## ordered W0.5Mo0.5Se2, two-dimensional crystal, -0.5% biaxial strain in its plane
GLLB-SC results
remark: doubtful
electron effective mass: 0.68 electron masses

## Sc2LuLaO6 in Pm, no. 6
PBE results
remark: doubtful
electron effective mass: 1.44 electron masses

## Ge2SSe in Pmn21
rVV10 results
remark: doubtful
electron effective mass: 0.32 electron masses

## Al4Ga2As3Sb3 in Cm, no. 8
PBE+D3(BJ) results
electron effective mass: 0.08 electron masses

## GaAuO3 in C2/c, no. 15
PBE results
electron effective mass: 0.99 electron masses

## ZnMg2O3 in P-3m1, no. 164, +3% uniaxial strain along [0001], other dimensions held
mBJ results
electron effective mass: 0.40 electron masses

## TiHf2GeO8 in P2, no. 3
GLLB-SC results
remark: doubtful
electron effective mass: 1.71 electron masses

## TiO2-II in Pbcn, no. 60, +1% uniaxial strain along [010]
PBEsol results
electron effective mass: 1.93 electron masses
measured: unstrained TiO2 (anatase, I41/amd): electron mass 1 m_e (approximate)